Task: estimate the LAK on r²SCAN geometries result for an H atom (neighbours Ga at 1.55 Å (which has 4 O); nearest O at 2.57 and 2.61 Å) at interstitial H (charge -1; as H on metal; nearest metals Ga at 1.5 Å, Zn at 2.7 Å, Ga at 2.8 Å, Ga at 3.0 Å and In at 3.0 Å) in amorphous InGaZnO4 of low density (5.24 g/cm³) (remark: such values missed their lab check, which had only other elements; a learned potential made the glass; usually not the lowest form at this charge).
Answer: ²H quadrupole coupling constant C_Q 0.078 MHz and asymmetry ηQ of the quadrupole coupling tensor 0.09